{"compound": "triclinic C19H15OP", "space_group": "P-1", "method": "r2SCAN+rVV10", "electrons per atom (filled shells, C 2p)": 2.9, "band centre from the valence band top (filled shells, C 2p) [eV]": -4.85, "electrons per atom (filled shells, H 1s)": 0.7, "band centre from the valence band top (filled shells, H 1s) [eV]": -5.98, "electrons per atom (filled shells, P 3p)": 2.8, "band centre from the valence band top (filled shells, P 3p) [eV]": -2.80}